Simulation summary

r²SCAN+rVV10 in VASP predicts that pyridine adsorbed on bare cubic TaN(100), distorted (adsorbed as the whole molecule, 0.65 per square nanometre) (remark: this method missed its lab check; the thin slab distorts; the surface is metastable, as it has a lower form) has an E_ads (negative for stable adsorption) of -2.53 eV.

r²SCAN+rVV10 gives SiMe3(OMe) adsorbed on hydroxylated monoclinic ZrO2(-111), with 4.5 bridging OH per nm² (adsorbed as the whole molecule, 0.75 per square nanometre) (remark: not checked against measurements; a bond of the surface opens) an E_ads (negative for stable adsorption) of -1.06 eV.

vdW-DF2 gives BMe3 adsorbed on bare W(110) (adsorbed as the whole molecule, 0.88 per square nanometre) (remark: the same calculation in r2SCAN+rVV10 missed its lab check) an E_ads (negative for stable adsorption) of -0.07 eV.

RPBE-D3//r²SCAN+rVV10 gives ZnEt2 adsorbed on bare GaAs(110) (adsorbed as the whole molecule, 0.74 per square nanometre) (remark: the same calculation in r2SCAN+rVV10 missed its lab check; at best metastable, as a reacted form is lower in r2SCAN+rVV10) an E_ads (negative for stable adsorption) of -0.74 eV.

r²SCAN+rVV10 predicts that N2 adsorbed on bare Ir(111) (coverage 0.98 per nm², intact) (remark: this method missed its lab check) has an E_ads (negative for stable adsorption) of -0.66 eV.

ωB97M-V//r²SCAN+rVV10 predicts that AlMe2Cl adsorbed on bare tetragonal SrTiO3(001), SrO-ended (adsorbed as the whole molecule, 0.83 per square nanometre) (remark: not checked against measurements; the real surface's reconstruction is left out; counts from the monomer, though the vapour can be largely dimers) has an E_ads (negative for stable adsorption) of -3.72 eV.

HSE06-D3//r²SCAN+rVV10 predicts that AlMe3 adsorbed on fluorinated α-Al2O3(0001), with 15.3 bridging F per nm² (coverage 0.73 per nm², intact) (remark: not checked against measurements; counts from the monomer, though the vapour can be largely dimers) has an E_ads (negative for stable adsorption) of -0.48 eV.

rev-vdW-DF2//r²SCAN+rVV10 gives H2O adsorbate on bixbyite In2O3(111) bearing 10.1 F per nm² from fluorination (adsorbed as the whole molecule, 0.56 per square nanometre) (remark: not checked against measurements; one of several forms of this termination; a bond of the surface opens) an E_ads (negative for stable adsorption) of -1.21 eV.

optB88-vdW//rev-vdW-DF2 predicts that Al(CH3CH(CH2)CH3)2(CH2CHCH2) adsorbed on Al/Ir-terminated IrAl(110) (remark: the same calculation in rev-vdW-DF2 missed its lab check; a pose with a barely broken bond is lower; some starts fell apart, so it may be short-lived) has an adsorption energy (negative values indicate binding) of -2.78 eV and a ΔEf (vs. Al(s), CH4(g), H2(g)) of 5.46 eV.

r²SCAN+rVV10 gives Si(NCO)4 adsorbed on silanol-terminated α-cristobalite SiO2(101), 4.9 single (non-geminal) silanols per nm² (adsorbed as the whole molecule, 0.61 per square nanometre) (remark: this method missed its lab check) an E_ads (negative for stable adsorption) of -0.88 eV.

RPBE//rev-vdW-DF2 gives Ru(tmm)(CO)3 adsorbed on Ru/Si-terminated CsCl-type RuSi(110) precovered with 2.4 tmm per nm² (1.7 nm² cell, tmm: trimethylenemethane) (remark: the same calculation in rev-vdW-DF2 missed its lab check on clean surfaces) an adsorption energy (negative values indicate binding) of 0.30 eV and a ΔE_ads relative to the clean surface (positive = weaker adsorption) of -0.15 eV.

r²SCAN+rVV10 gives octafluorocyclobutane adsorbed on bare Si0.5Ge0.5(100), with buckled dimers (p(2×2)) (coverage 0.82 per nm², intact) (remark: this method missed its lab check; one random arrangement of the alloy) an E_ads (negative for stable adsorption) of -0.42 eV.

RPA+rSE@PBEsol//r²SCAN+rVV10 predicts that H2O on the bare (10-10) surface of wurtzite ZnO (adsorbed as the whole molecule, 0.75 per square nanometre) has an E_ads (negative for stable adsorption) of -1.17 eV.

vdW-DF2 predicts that CH3 adsorbed on bare CoSi2(111), ending in a Si-Co-Si trilayer (coverage 0.91 per nm², intact) (remark: not checked against measurements) has an E_ads (negative for stable adsorption) of -2.08 eV.

optB88-vdW//rev-vdW-DF2 predicts that cyclo[CH2CH2CH2CH2CH2CH2CHCH](ads) on Cu(111) (remark: the same calculation in rev-vdW-DF2 missed its lab check) has an adsorption energy (negative values indicate binding) of -0.90 eV and a reaction energy of formation from gaseous CH4 and gaseous H2 of 5.92 eV.

r²SCAN+rVV10 gives SiH3(NiPr2) on the 2×1 reconstructed Si(100) surface terminated by one Cl per dimer atom (adsorbed as the whole molecule, 0.85 per square nanometre) (remark: not checked against measurements) an E_ads (negative for stable adsorption) of -0.43 eV.

HSE06-D3//r²SCAN+rVV10 predicts that Ru(EtCp)2 adsorbed on bare AlN(10-10) (adsorbed as the whole molecule, 0.59 per square nanometre) (remark: not checked against measurements; partly dissociated, with a bond stretched by over 18%) has an E_ads (negative for stable adsorption) of -1.93 eV.

rev-vdW-DF2 predicts that ZnEt2 adsorbed on Mo(110), with half a layer of O in threefold hollows (2×1) (adsorbed as the whole molecule, 0.89 per square nanometre) (remark: not checked against measurements; at best metastable, as a reacted form is lower in r2SCAN+rVV10) has an E_ads (negative for stable adsorption) of -1.01 eV.

RPBE//rev-vdW-DF2 predicts that AlHCl2 adsorbed on Al-terminated RuAl(100) (remark: the same calculation in rev-vdW-DF2 missed its lab check) has an adsorption energy (negative values indicate binding) of -1.84 eV and a ΔEf (vs. Al(s), HCl(g), H2(g)) of -3.46 eV.

vdW-DF2 predicts that NEt3 adsorbed on bare Co(0001) (adsorbed as the whole molecule, 1.19 per square nanometre) (remark: the same calculation in r2SCAN+rVV10 missed its lab check) has an E_ads (negative for stable adsorption) of -0.58 eV.

HSE06-D3//r²SCAN+rVV10 gives SiH4 on β-Si3N4(0001) (6.0 F/nm², 6.0 NH/nm²) (adsorbed as the whole molecule, 0.67 per square nanometre) (remark: not checked against measurements) an E_ads (negative for stable adsorption) of -0.31 eV.

ωB97M-V//r²SCAN+rVV10 gives iPrOH adsorbed on amorphous HfO2 with 6.7 OH per nm² (adsorbed as the whole molecule, 0.84 per square nanometre) (remark: not checked against measurements; one small patch, and a learned potential made the glass) an E_ads (negative for stable adsorption) of -1.32 eV.

HSE06-D3//r²SCAN+rVV10 gives the SiHCl3/amorphous InGaZnO4 adsorption system with a bare substrate (adsorbed as the whole molecule, 0.86 per square nanometre) (remark: not checked against measurements; partly dissociated, with a bond stretched by over 18%; one small patch, and a learned potential made the glass; at best metastable, as a reacted form is lower in r2SCAN+rVV10) an E_ads (negative for stable adsorption) of -1.46 eV.

r²SCAN+rVV10 gives benzotriazole adsorbed on bare Rh(111) (coverage 1.01 per nm², intact) (remark: this method missed its lab check) an E_ads (negative for stable adsorption) of -3.07 eV.

rev-vdW-DF2 gives CH2CHNH2 on the Ni/Si-terminated NiSi(010) surface (b < a < c setting) (remark: this method missed its lab check) an adsorption energy (negative values indicate binding) of -2.40 eV and an energy of formation from CH4(g), NH3(g) and H2(g) of 0.39 eV.

RPBE//rev-vdW-DF2 gives WBr5 adsorbed on Si-terminated tetragonal WSi2(112) (remark: the same calculation in rev-vdW-DF2 missed its lab check) an adsorption energy (negative values indicate binding) of -1.75 eV and a ΔEf (vs. W(s), HBr(g), H2(g)) of -2.51 eV.

vdW-DF2 predicts that ZnEt2 adsorbed on Ru(0001), with a full layer of H in fcc hollows (adsorbed as the whole molecule, 0.63 per square nanometre) (remark: not checked against measurements) has an E_ads (negative for stable adsorption) of -0.48 eV.

r²SCAN+rVV10//rev-vdW-DF2 predicts that AlF adsorbed on Al/Co-terminated CoAl(110) (remark: the same calculation in rev-vdW-DF2 missed its lab check; the slab's lower magnetic state isn't used) has an adsorption energy (negative values indicate binding) of -3.38 eV and a ΔEf (vs. Al(s), HF(g), H2(g)) of -2.93 eV.

r²SCAN+rVV10 gives the HfCl4 adsorption complex on clean Ni(100) (adsorbed as the whole molecule, 1.04 per square nanometre) (remark: this method missed its lab check) an E_ads (negative for stable adsorption) of -3.03 eV.

r²SCAN+rVV10 predicts that ClF3 on the 2×1 reconstructed Ge(100) surface terminated by one Cl per dimer atom (adsorbed as the whole molecule, 0.78 per square nanometre) (remark: not checked against measurements; at best metastable, as a reacted form is lower in r2SCAN+rVV10) has an E_ads (negative for stable adsorption) of -0.51 eV.

optB88-vdW//rev-vdW-DF2 predicts that Al(C2H5)2(CH3) on the Al-terminated (110) surface of Al3Ta (remark: the same calculation in rev-vdW-DF2 missed its lab check) has an adsorption energy (negative values indicate binding) of -1.31 eV and a ΔEf (vs. Al(s), CH4(g), H2(g)) of 2.10 eV.

r²SCAN+rVV10//rev-vdW-DF2 gives C6H6 adsorbed on Al-terminated γ-TiAl(110) (remark: the same calculation in rev-vdW-DF2 missed its lab check; the slab's lower magnetic state isn't used) an adsorption energy (negative values indicate binding) of -0.50 eV and a reaction energy of formation from gaseous CH4 and gaseous H2 of 6.77 eV.